{"formula": "Cr₂Nb₂CN(010) surface", "sg": "P2₁/m, no. 11", "case": "thickness t = 6.1 Å", "xc": "PBEsol", "remark": "doubtful: a missing or small moment may come from starting with too little spin, or none", "workfunction [eV]": 3.86}
{"formula": "Al₅Co₂Rh₃(100) surface", "sg": "C2/m, no. 12", "case": "thickness t = 12.0 Å", "xc": "PBE", "nearest-neighbor distance averaged over all atoms [angstrom]": 2.482, "height difference between the highest and lowest nuclei in the film [angstrom]": 10.74, "shortest interatomic distance [angstrom]": 2.428}
{"formula": "ordered Zr₀.₅Ti₀.₅Si", "sg": "Pmn2₁, no. 31", "case": "neutral Zr-site vacancy (V_Zr), 32-atom supercell, elemental reference states", "xc": "PBEsol", "remark": "doubtful: it includes the strain energy of another functional's geometry", "E_form [eV]": 4.33}
{"formula": "SnZrSe₄(110) surface", "sg": "Imma, no. 74", "case": "thickness t = 10.9 Å", "xc": "PBE", "valence band maximum below the vacuum level [eV]": 5.88}
{"formula": "ThBaTe₄(110) surface", "sg": "C2/m, no. 12", "case": "thickness t = 11.4 Å", "xc": "PBEsol", "surface formation energy [J/m^2]": 0.60}
{"formula": "AlAgSSe(010) surface", "sg": "Cc, no. 9", "case": "thickness t = 8.2 Å", "xc": "r²SCAN", "remark": "doubtful: it includes the strain energy of another functional's geometry", "surface formation energy [J/m^2]": 0.47}
{"formula": "BiSbI₆", "sg": "P312, no. 149", "case": "sheet, 3-layer", "xc": "HSE06@PBE", "valence band maximum below the vacuum level [eV]": 6.45}
{"formula": "ordered Mg₀.₅Zn₀.₅O", "sg": "P3m1, no. 156", "case": "P-on-O substitution (P_O) (next to 3 Mg and 1 Zn), 1 out of 18", "xc": "mBJ", "M_tot per cell [μB]": 1, "largest single-site spin moment (m_max) [μB]": 0.420}
{"formula": "Sn₃CuZr₅", "sg": "P6₃/mcm, no. 193", "case": "neutral Sn-site vacancy (V_Sn), periodic cell with 36 atoms", "xc": "PBE", "mean outward displacement of first-shell atoms from the defect site [angstrom]": -0.070, "maximum host-atom displacement [angstrom]": 0.230}
{"formula": "W3GeSi5", "sg": "Fmm2", "case": "(100) surface, 9.1 Å film", "xc": "PBEsol", "workfunction [eV]": 4.45}
{"formula": "GaAlP2", "sg": "P3m1", "case": "(11-20) surface, 9.7 Å film", "xc": "revPBE+D3(BJ)", "EA [eV]": 3.87}
{"formula": "LaOBiS₂", "sg": "P4/nmm, no. 129", "case": "sheet, number of layers: 1", "xc": "PBE+D3(BJ)", "cleaving energy [J/m^2]": 0.69}
{"formula": "ordered Al₀.₂₅Ga₀.₇₅Sb", "sg": "P4̄3m, no. 215", "xc": "SCAN", "remark": "doubtful: it includes the strain energy of another functional's geometry", "mixing enthalpy with respect to F4̄3m GaSb and F4̄3m AlSb [meV/atom]": 3.205}
{"formula": "Sb₂Te₃", "case": "sheet", "xc": "PBE", "valence band maximum below the vacuum level [eV]": 5.01}
{"formula": "NbTaAsP", "sg": "Imm2, no. 44", "xc": "PBEsol", "remark": "doubtful", "average vF [10⁵ m/s]": 3.234}
{"formula": "Ti₂PBr", "sg": "P6̄m2, no. 187", "xc": "SevenNet-l3i5 (machine-learned potential)", "remark": "doubtful: it relaxed to a cell whose proportions differ from the given one's by over 8%", "C44 [GPa]": 115.0, "Poisson's ratio from the Hill-averaged bulk and shear moduli": 0.211, "aggregate compressional wave velocity VP [km s⁻¹]": 6.373, "polycrystalline transverse sound velocity [km s⁻¹]": 3.856, "Debye characteristic temperature from elastic data [K]": 499.2}
{"formula": "FeMnV₂(110) surface", "sg": "P4/mmm, no. 123", "case": "thickness t = 6.0 Å", "xc": "r²SCAN", "remark": "doubtful", "D(E) averaged from about 0.2 eV below to about 0.2 eV above EF [states/eV per atom]": 0.689, "spin polarization P close to the Fermi level [%]": -20.91, "largest single-site spin moment (m_max) [μB]": 3.389}
{"formula": "ordered Ga₀.₅Al₀.₅N(112̄0) surface", "sg": "R3m, no. 160", "case": "thickness t = 9.5 Å", "xc": "PBE", "EA [eV]": 3.73}
{"formula": "AlGa₂In₂P₅(010) surface", "sg": "Cm, no. 8", "case": "thickness t = 5.9 Å", "xc": "PBEsol", "valence band maximum below the vacuum level [eV]": 5.40}
{"formula": "TiTaSi4", "sg": "F222", "case": "neutral Ti vacancy, 36-atom cell, from the pure elements", "xc": "PET-OMAD-S (machine-learned potential)", "E_form [eV]": 3.96}
{"formula": "NbHfCN(112̄0) surface", "sg": "R3m, no. 160", "case": "thickness t = 4.8 Å", "xc": "r²SCAN", "remark": "doubtful: it includes the strain energy of another functional's geometry", "surface formation energy [J/m^2]": 3.18}
{"formula": "GaLu₃O₆", "sg": "R3̄, no. 148", "xc": "PBE", "remark": "doubtful: it includes the strain energy of another functional's geometry", "formation energy per atom [eV per atom]": -3.10}
{"formula": "Mo₂ZrO₈", "sg": "P3̄m1, no. 164", "case": "sheet, number of layers: 1", "xc": "PBE+D3(BJ)", "computed minimum direct energy gap [eV]": 3.362}
{"formula": "Al₂Ru₄NbTi", "sg": "P4/mmm, no. 123", "case": "neutral Nb-site vacancy (V_Nb), 32-atom supercell, elemental reference states", "xc": "MACE-MPA-0 (machine-learned potential)", "E_form [eV]": 4.39}
{"formula": "Na2LiN3O6", "sg": "Imm2", "case": "(010) surface, 15.4 Å film", "xc": "HSE06@PBE", "computed band gap [eV]": 4.12}
{"formula": "PbF₂", "sg": "Immm, no. 71", "case": "O-on-F substitution (O_F), 12.5% O-doped, under +1.6% (110) epitaxial strain", "xc": "HSE06@PBE", "computed max. energy gap near EF [eV]": 3.068, "computed HOMO-LUMO gap [eV]": 1.256, "M_tot per cell [μB]": 1, "largest single-site spin moment (m_max) [μB]": 0.244, "lab value": "undoped PbF2 (cubic, Fm-3m): band gap = 5.0 eV"}
{"formula": "CdZn₃Mg₂O₆", "sg": "Cm, no. 8", "xc": "SevenNet-l3i5 (machine-learned potential)", "bulk modulus [GPa]": 117}
{"formula": "Co3NiGeSi3", "sg": "R3", "case": "Cu substituting for Ge, 1 in 4", "xc": "PBEsol", "unit-cell edge length a [angstrom]": 6.243, "cell length c [angstrom]": 7.782, "mean distance between the dopant and its 13 nearest neighbours [angstrom]": 2.548, "ΔV/V (per-atom volumes) [%]": -0.553}
{"formula": "MoWSTe₃", "sg": "Pmc2₁, no. 26", "case": "sheet, number of layers: 1", "xc": "LDA", "computed band gap [eV]": 1.05}
{"formula": "Al₂GaScN₄(010) surface", "sg": "Cm, no. 8", "case": "thickness t = 4.9 Å", "xc": "PBE", "surface formation energy [J/m^2]": 1.69}
{"formula": "GaInO₃", "sg": "R32, no. 155", "case": "neutral native Ga interstitial (Gaᵢ), periodic cell with 40 atoms", "xc": "PBE", "maximum host-atom displacement [angstrom]": 0.481}
{"formula": "WVTaSi₆(110) surface", "sg": "I4mm, no. 107", "case": "thickness t = 9.0 Å", "xc": "PBEsol", "nearest-neighbor distance averaged over all atoms [angstrom]": 2.537, "height difference between the highest and lowest nuclei in the film [angstrom]": 7.021, "shortest interatomic distance [angstrom]": 2.424}